First-principles data

GGA-PBEsol predicts that RbMg4PAs2 [P4/mmm] (on the lattice of CsMg4PAs2) has an average distance from each atom to its closest neighbor of 2.781 Å and a mean distance d<sub>avg</sub> of the 20 nearest atoms from the Rb site of 4.125 Å.
r2SCAN meta-GGA gives TiGa2 [Cmmm] (+2.4% uniaxial strain along [010], other dimensions held) an average distance from each atom to its closest neighbor of 2.676 Å, a d<sub>min</sub>(Ti–first shell) of 2.692 Å and a longest Ti–neighbour distance in the first coordination sphere of 3.123 Å.
HSE06+D3 predicts that beta-InSe (+3.6% shear, axes [1-100] and [11-20]) has an average distance from each atom to its closest neighbor of 2.631 Å, a d<sub>min</sub>(In–first shell) of 2.631 Å and a longest In–neighbour distance in the first coordination sphere of 2.789 Å.
HSE06 hybrid DFT gives Sr<sub>2</sub>FeNbO<sub>6</sub> [C2/m] (+2.4% strain along [010], no Poisson relaxation) (remark: not the ground state) an average distance from each atom to its closest neighbor of 2.102 Å, a d<sub>min</sub>(Fe–first shell) of 2.008 Å and a longest Fe–neighbour distance in the first coordination sphere of 2.046 Å.
HSE06 hybrid DFT gives Sc<sub>2</sub>S<sub>2</sub>Se [Immm] (+1.5% shear, axes [001] and [100]) an average distance from each atom to its closest neighbor of 2.577 Å, a d<sub>min</sub>(Se–first shell) of 2.680 Å and a longest Se–neighbour distance in the first coordination sphere of 2.716 Å.
r2SCAN meta-GGA gives Al<sub>4</sub>NP<sub>2</sub>Sb [Pm] (using the Ga<sub>4</sub>NP<sub>2</sub>Sb cell parameters) an average distance from each atom to its closest neighbor of 2.193 Å and a mean radius of the first coordination shell around the aluminum site of 2.221 Å.
HSE06+D3 predicts that ZrTiSnS<sub>6</sub> [R3] (+2% biaxial (0001) strain at constant perpendicular cell length) has an average distance from each atom to its closest neighbor of 2.479 Å, a d<sub>min</sub>(Ti–first shell) of 2.452 Å and a longest Ti–neighbour distance in the first coordination sphere of 2.453 Å.
r2SCAN meta-GGA predicts that La<sub>4</sub>SnSe<sub>3</sub> [I4/mmm] (-2.25% strain along [110], no Poisson relaxation) has an average distance from each atom to its closest neighbor of 3.079 Å, a d<sub>min</sub>(La–first shell) of 3.069 Å and a longest La–neighbour distance in the first coordination sphere of 3.171 Å.
r2SCAN meta-GGA predicts that a free-standing 2D crystal of WSSe has an average distance from each atom to its closest neighbor of 2.455 Å, a thickness excluding van der Waals radii of 3.223 Å, a length of lattice vector a of 3.248 Å and a mean distance d<sub>avg</sub> of the 6 nearest atoms from the W site of 2.473 Å.
r2SCAN meta-GGA gives Mn<sub>2</sub>Pd<sub>4</sub>InAs [R-3m] (using the Mn<sub>2</sub>Pd<sub>4</sub>InSb cell parameters) an average distance from each atom to its closest neighbor of 2.724 Å and a mean distance d<sub>avg</sub> of the 8 nearest atoms from the As site of 2.735 Å.
HSE06 hybrid DFT predicts that B<sub>2</sub>PAs [I-42d] (+1.6% strain along [001], no Poisson relaxation) has an average distance from each atom to its closest neighbor of 1.997 Å, a d<sub>min</sub>(P–first shell) of 1.972 Å and a longest P–neighbour distance in the first coordination sphere of 1.972 Å.
HSE06 hybrid DFT gives Ag<sub>3</sub>SO<sub>4</sub>F [P-43m] (-3.6% biaxial (001) strain at constant perpendicular cell length) an average distance from each atom to its closest neighbor of 1.891 Å, a d<sub>min</sub>(F–first shell) of 2.432 Å and a longest F–neighbour distance in the first coordination sphere of 2.801 Å.
r2SCAN meta-GGA predicts that Sc<sub>2</sub>InS [R3m] (+2.25% shear, axes [0001] and [1-100]) has an average distance from each atom to its closest neighbor of 2.666 Å, a d<sub>min</sub>(In–first shell) of 3.075 Å and a longest In–neighbour distance in the first coordination sphere of 3.157 Å.
r2SCAN meta-GGA gives WV<sub>4</sub> [I4/m] (+2% biaxial (001) strain at constant perpendicular cell length) an average distance from each atom to its closest neighbor of 2.640 Å, a d<sub>min</sub>(V–first shell) of 2.637 Å and a longest V–neighbour distance in the first coordination sphere of 3.094 Å.
r2SCAN meta-GGA predicts that Pt<sub>3</sub>In<sub>2</sub> [P6<sub>3</sub>/mmc] (-3% strain along [1-100], no Poisson relaxation) has an average distance from each atom to its closest neighbor of 2.729 Å, a d<sub>min</sub>(In–first shell) of 2.723 Å and a longest In–neighbour distance in the first coordination sphere of 2.909 Å.
r²SCAN+rVV10 gives C<sub>10</sub>H<sub>14</sub>O<sub>4</sub>Pt [P-1] (+1% biaxial (001) strain at constant perpendicular cell length) an average distance from each atom to its closest neighbor of 1.173 Å, a d<sub>min</sub>(Pt–first shell) of 1.986 Å and a longest Pt–neighbour distance in the first coordination sphere of 1.987 Å.